Computed values

Calculations on LaZnPN (R3m, rhombohedral) with r2SCAN yield an average volume per atom of 19.8 Å^3/atom.

Calculations on RbFeF₆ (R-3m, rhombohedral) with PBEsol yield an average volume per atom of 15.5 Å^3/atom.

Calculations on La₂Cu₂GeSn (P-6m2, hexagonal) with LDA yield an average volume per atom of 22.0 Å^3/atom.

Calculations on BaLaSn2O6 (Fm-3m) with OFR2 yield an average volume per atom of 14.5 Å^3/atom.